Relaxed structures from a DFT study of the reaction NH3 → NH2* + H* (dissociative adsorption) on bare Pt(111)

They can include metastable forms and reference structures, such as a clean host or a free molecule. Learned potentials proposed many of the starting structures, and made any amorphous part.

A slab (H3NPt64), relaxed in r2SCAN+rVV10 with the first 32 atoms held:
68
Lattice="11.1024 0 0 -5.5512 9.615 0 0 0 22.5" pbc="T T F"
Pt 0 1.603 6
Pt 2.776 1.603 6
Pt 5.551 1.603 6
Pt 8.327 1.603 6
Pt -1.388 4.006 6
Pt 1.388 4.006 6
Pt 4.163 4.006 6
Pt 6.939 4.006 6
Pt -2.776 6.41 6
Pt 0 6.41 6
Pt 2.776 6.41 6
Pt 5.551 6.41 6
Pt -4.163 8.814 6
Pt -1.388 8.814 6
Pt 1.388 8.814 6
Pt 4.163 8.814 6
Pt 1.388 0.801 8.266
Pt 4.163 0.801 8.266
Pt 6.939 0.801 8.266
Pt 9.715 0.801 8.266
Pt 0 3.205 8.266
Pt 2.776 3.205 8.266
Pt 5.551 3.205 8.266
Pt 8.327 3.205 8.266
Pt -1.388 5.609 8.266
Pt 1.388 5.609 8.266
Pt 4.163 5.609 8.266
Pt 6.939 5.609 8.266
Pt -2.776 8.012 8.266
Pt 0 8.012 8.266
Pt 2.776 8.012 8.266
Pt 5.551 8.012 8.266
Pt 2.777 0 10.509
Pt 5.554 0 10.502
Pt 8.323 0 10.502
Pt 11.101 -0.001 10.509
Pt -1.387 2.403 10.511
Pt 1.388 2.405 10.509
Pt 4.162 2.403 10.511
Pt 6.939 2.418 10.542
Pt -0.001 4.81 10.502
Pt 2.777 4.811 10.502
Pt 5.563 4.801 10.541
Pt 8.315 4.801 10.542
Pt -4.163 7.213 10.511
Pt -1.386 7.209 10.502
Pt 1.388 7.212 10.511
Pt 4.162 7.209 10.502
Pt 0.004 1.601 12.794
Pt 2.771 1.601 12.794
Pt 5.535 1.577 12.786
Pt 8.342 1.577 12.786
Pt -1.358 4.005 12.785
Pt 1.388 4.009 12.792
Pt 4.133 4.007 12.784
Pt -2.761 6.436 12.786
Pt 0.003 6.413 12.794
Pt 2.772 6.414 12.793
Pt 5.537 6.438 12.785
Pt -4.163 8.82 12.794
Pt -1.388 8.814 12.792
Pt 1.387 8.811 12.795
Pt 4.162 8.814 12.792
Pt 6.939 4.006 12.882
N 6.938 4.006 14.981
H 6.937 3.047 15.315
H 6.108 4.486 15.316
H 7.769 4.485 15.317

A slab (H3NPt64), relaxed in r2SCAN+rVV10 with the first 32 atoms held:
68
Lattice="11.1024 0 0 -5.5512 9.615 0 0 0 22.5" pbc="T T F"
Pt 0 1.602 6
Pt 2.776 1.602 6
Pt 5.551 1.602 6
Pt 8.327 1.602 6
Pt -1.388 4.006 6
Pt 1.388 4.006 6
Pt 4.163 4.006 6
Pt 6.939 4.006 6
Pt -2.776 6.41 6
Pt 0 6.41 6
Pt 2.776 6.41 6
Pt 5.551 6.41 6
Pt -4.163 8.814 6
Pt -1.388 8.814 6
Pt 1.388 8.814 6
Pt 4.163 8.814 6
Pt 1.388 0.801 8.266
Pt 4.163 0.801 8.266
Pt 6.939 0.801 8.266
Pt 9.715 0.801 8.266
Pt 0 3.205 8.266
Pt 2.776 3.205 8.266
Pt 5.551 3.205 8.266
Pt 8.327 3.205 8.266
Pt -1.388 5.609 8.266
Pt 1.388 5.609 8.266
Pt 4.163 5.609 8.266
Pt 6.939 5.609 8.266
Pt -2.776 8.012 8.266
Pt 0 8.012 8.266
Pt 2.776 8.012 8.266
Pt 5.551 8.012 8.266
Pt 0 0.001 10.51
Pt 5.551 0 10.51
Pt 1.389 2.403 10.508
Pt 4.166 2.404 10.502
Pt 6.936 2.404 10.501
Pt 9.713 2.403 10.508
Pt -2.775 4.807 10.51
Pt 0 4.809 10.508
Pt 2.775 4.807 10.51
Pt 5.551 4.821 10.541
Pt -1.389 7.214 10.502
Pt 1.389 7.214 10.502
Pt 4.175 7.204 10.541
Pt 6.927 7.204 10.541
Pt -2.774 9.612 10.502
Pt 2.774 9.613 10.501
Pt 0 1.608 12.792
Pt 2.776 1.602 12.791
Pt 5.551 1.599 12.793
Pt 8.326 1.603 12.791
Pt -1.384 4.004 12.792
Pt 1.383 4.004 12.792
Pt 4.148 3.981 12.785
Pt 6.954 3.981 12.785
Pt -2.746 6.41 12.785
Pt 0 6.411 12.791
Pt 2.745 6.41 12.785
Pt -4.149 8.84 12.785
Pt -1.385 8.816 12.793
Pt 1.385 8.816 12.793
Pt 4.149 8.84 12.785
Pt 5.55 6.41 12.882
N 5.553 6.408 14.98
H 5.52 5.45 15.314
H 4.739 6.916 15.316
H 6.399 6.859 15.314

A slab (H3NPt64), relaxed in r2SCAN+rVV10 with the first 32 atoms held:
68
Lattice="11.1024 0 0 -5.5512 9.615 0 0 0 22.5" pbc="T T F"
Pt 0 1.603 6
Pt 2.776 1.603 6
Pt 5.551 1.603 6
Pt 8.327 1.603 6
Pt -1.388 4.006 6
Pt 1.388 4.006 6
Pt 4.163 4.006 6
Pt 6.939 4.006 6
Pt -2.776 6.41 6
Pt 0 6.41 6
Pt 2.776 6.41 6
Pt 5.551 6.41 6
Pt -4.163 8.814 6
Pt -1.388 8.814 6
Pt 1.388 8.814 6
Pt 4.163 8.814 6
Pt 1.388 0.801 8.266
Pt 4.163 0.801 8.266
Pt 6.939 0.801 8.266
Pt 9.715 0.801 8.266
Pt 0 3.205 8.266
Pt 2.776 3.205 8.266
Pt 5.551 3.205 8.266
Pt 8.327 3.205 8.266
Pt -1.388 5.609 8.266
Pt 1.388 5.609 8.266
Pt 4.163 5.609 8.266
Pt 6.939 5.609 8.266
Pt -2.776 8.012 8.266
Pt 0 8.012 8.266
Pt 2.776 8.012 8.266
Pt 5.551 8.012 8.266
Pt 1.373 2.399 10.502
Pt 4.138 2.412 10.504
Pt 6.923 2.395 10.52
Pt 9.697 2.392 10.519
Pt 0.004 4.81 10.474
Pt 2.787 4.811 10.519
Pt 8.307 4.802 10.515
Pt -1.397 7.2 10.501
Pt 1.406 7.209 10.508
Pt 4.157 7.202 10.525
Pt 6.911 7.197 10.516
Pt -2.793 9.604 10.504
Pt -0.016 9.593 10.494
Pt 5.535 9.603 10.506
Pt 8.309 0.043 10.585
Pt 5.579 4.773 10.604
Pt 5.429 1.523 12.742
Pt -1.348 4.036 12.714
Pt -0.031 1.578 12.787
Pt 2.714 1.564 12.798
Pt 1.344 3.974 12.784
Pt -2.802 6.403 12.785
Pt -0.03 6.397 12.788
Pt 2.708 6.409 12.848
Pt -4.203 8.793 12.8
Pt -1.447 8.776 12.799
Pt 1.318 8.755 12.805
Pt 4.133 8.802 12.802
Pt 8.25 1.523 12.904
Pt 4.083 3.933 12.853
Pt 6.872 3.964 12.896
Pt 5.548 6.418 12.851
H 4.122 5.585 13.697
N 7.66 2.805 14.405
H 8.406 3.226 14.949
H 6.953 2.41 15.017

A slab (H3NPt64), relaxed in r2SCAN+rVV10 with the first 32 atoms held:
68
Lattice="11.1024 0 0 -5.5512 9.615 0 0 0 22.5" pbc="T T F"
Pt 0 1.603 6
Pt 2.776 1.603 6
Pt 5.551 1.603 6
Pt 8.327 1.603 6
Pt -1.388 4.006 6
Pt 1.388 4.006 6
Pt 4.163 4.006 6
Pt 6.939 4.006 6
Pt -2.776 6.41 6
Pt 0 6.41 6
Pt 2.776 6.41 6
Pt 5.551 6.41 6
Pt -4.163 8.814 6
Pt -1.388 8.814 6
Pt 1.388 8.814 6
Pt 4.163 8.814 6
Pt 1.388 0.801 8.266
Pt 4.163 0.801 8.266
Pt 6.939 0.801 8.266
Pt 9.715 0.801 8.266
Pt 0 3.205 8.266
Pt 2.776 3.205 8.266
Pt 5.551 3.205 8.266
Pt 8.327 3.205 8.266
Pt -1.388 5.609 8.266
Pt 1.388 5.609 8.266
Pt 4.163 5.609 8.266
Pt 6.939 5.609 8.266
Pt -2.776 8.012 8.266
Pt 0 8.012 8.266
Pt 2.776 8.012 8.266
Pt 5.551 8.012 8.266
Pt -0.007 0.015 10.504
Pt 2.774 0.023 10.504
Pt 5.553 0.036 10.52
Pt -1.39 2.424 10.517
Pt 1.387 2.425 10.507
Pt 4.167 2.429 10.533
Pt 6.933 2.422 10.531
Pt -2.777 4.823 10.515
Pt 2.793 4.806 10.524
Pt -4.174 7.232 10.495
Pt -1.375 7.24 10.493
Pt 1.389 7.205 10.499
Pt 4.164 7.204 10.498
Pt 2.774 9.61 10.474
Pt -0.042 4.8 10.581
Pt 5.594 4.795 10.606
Pt 8.331 1.542 12.716
Pt -2.776 6.552 12.741
Pt -0.005 1.637 12.786
Pt 2.737 1.635 12.794
Pt 1.39 4.057 12.804
Pt 2.776 6.444 12.799
Pt 0.021 6.496 12.803
Pt 5.527 6.51 12.807
Pt 1.38 8.844 12.786
Pt 4.156 8.839 12.79
Pt -4.174 8.879 12.798
Pt -1.392 8.869 12.793
Pt 5.541 1.617 12.858
Pt -1.353 4.103 12.897
Pt 4.13 4.065 12.888
Pt 6.952 4.14 12.893
H 4.954 2.88 13.891
N 8.354 3.994 14.403
H 8.337 3.133 14.94
H -2.732 4.799 15.022

A slab (H3NPt64), relaxed in r2SCAN+rVV10 with the first 32 atoms held:
68
Lattice="11.1024 0 0 -5.5512 9.615 0 0 0 22.5" pbc="T T F"
Pt 0 1.603 6
Pt 2.776 1.603 6
Pt 5.551 1.603 6
Pt 8.327 1.603 6
Pt -1.388 4.006 6
Pt 1.388 4.006 6
Pt 4.163 4.006 6
Pt 6.939 4.006 6
Pt -2.776 6.41 6
Pt 0 6.41 6
Pt 2.776 6.41 6
Pt 5.551 6.41 6
Pt -4.163 8.814 6
Pt -1.388 8.814 6
Pt 1.388 8.814 6
Pt 4.163 8.814 6
Pt 1.388 0.801 8.266
Pt 4.163 0.801 8.266
Pt 6.939 0.801 8.266
Pt 9.715 0.801 8.266
Pt 0 3.205 8.266
Pt 2.776 3.205 8.266
Pt 5.551 3.205 8.266
Pt 8.327 3.205 8.266
Pt -1.388 5.609 8.266
Pt 1.388 5.609 8.266
Pt 4.163 5.609 8.266
Pt 6.939 5.609 8.266
Pt -2.776 8.012 8.266
Pt 0 8.012 8.266
Pt 2.776 8.012 8.266
Pt 5.551 8.012 8.266
Pt 1.371 2.402 10.505
Pt 4.139 2.403 10.495
Pt 6.924 2.397 10.514
Pt 9.695 2.395 10.517
Pt 0.002 4.811 10.474
Pt 2.782 4.812 10.499
Pt 8.308 4.804 10.53
Pt -1.418 7.191 10.52
Pt 1.393 7.214 10.499
Pt 4.173 7.197 10.524
Pt 6.918 7.195 10.533
Pt -2.796 9.605 10.505
Pt -0.019 9.589 10.493
Pt 5.532 9.604 10.507
Pt 8.311 0.04 10.581
Pt 5.582 4.777 10.607
Pt 5.427 1.532 12.74
Pt -1.336 4.03 12.715
Pt -0.033 1.589 12.787
Pt 2.713 1.579 12.798
Pt 1.361 3.999 12.789
Pt 4.064 3.978 12.807
Pt -0.03 6.4 12.785
Pt 2.746 6.393 12.8
Pt -4.212 8.83 12.793
Pt -1.439 8.787 12.794
Pt 1.323 8.751 12.804
Pt 4.12 8.787 12.806
Pt 8.258 1.524 12.898
Pt 6.828 3.929 12.893
Pt -2.795 6.409 12.859
Pt 5.483 6.41 12.89
H 6.922 6.312 13.894
N 7.655 2.789 14.404
H 8.392 3.235 14.941
H 6.966 2.373 15.022

A slab (H3NPt64), relaxed in r2SCAN+rVV10 with the first 32 atoms held:
68
Lattice="11.1024 0 0 -5.5512 9.615 0 0 0 22.5" pbc="T T F"
Pt 0 1.602 6
Pt 2.776 1.602 6
Pt 5.551 1.602 6
Pt 8.327 1.602 6
Pt -1.388 4.006 6
Pt 1.388 4.006 6
Pt 4.163 4.006 6
Pt 6.939 4.006 6
Pt -2.776 6.41 6
Pt 0 6.41 6
Pt 2.776 6.41 6
Pt 5.551 6.41 6
Pt -4.163 8.814 6
Pt -1.388 8.814 6
Pt 1.388 8.814 6
Pt 4.163 8.814 6
Pt 1.388 0.801 8.266
Pt 4.163 0.801 8.266
Pt 6.939 0.801 8.266
Pt 9.715 0.801 8.266
Pt 0 3.205 8.266
Pt 2.776 3.205 8.266
Pt 5.551 3.205 8.266
Pt 8.327 3.205 8.266
Pt -1.388 5.609 8.266
Pt 1.388 5.609 8.266
Pt 4.163 5.609 8.266
Pt 6.939 5.609 8.266
Pt -2.776 8.012 8.266
Pt 0 8.012 8.266
Pt 2.776 8.012 8.266
Pt 5.551 8.012 8.266
Pt 0.011 0.022 10.496
Pt 5.552 0.005 10.508
Pt 8.314 0.023 10.493
Pt -1.391 2.426 10.505
Pt 1.391 2.419 10.501
Pt 4.165 2.4 10.487
Pt 6.928 2.422 10.52
Pt -0.005 4.827 10.505
Pt 2.78 4.821 10.523
Pt 5.55 4.823 10.534
Pt 8.314 4.823 10.518
Pt -1.387 7.218 10.505
Pt 4.162 7.224 10.518
Pt -2.775 9.605 10.498
Pt 1.433 7.2 10.583
Pt 6.893 7.201 10.587
Pt 4.11 3.963 12.743
Pt 4.163 8.95 12.736
Pt 2.748 1.615 12.783
Pt 5.548 1.589 12.832
Pt -0.002 1.668 12.798
Pt 8.34 1.659 12.791
Pt 1.366 4.041 12.783
Pt -1.385 4.058 12.8
Pt 6.977 4.071 12.831
Pt -2.756 6.46 12.808
Pt -0.011 6.452 12.806
Pt -1.388 8.844 12.803
Pt -4.139 8.897 12.809
Pt 1.371 8.884 12.802
Pt 2.754 6.502 12.906
Pt 5.58 6.542 12.898
H 5.568 3.242 13.666
N 4.174 6.412 14.401
H 4.185 5.557 14.948
H 4.157 7.223 15.011
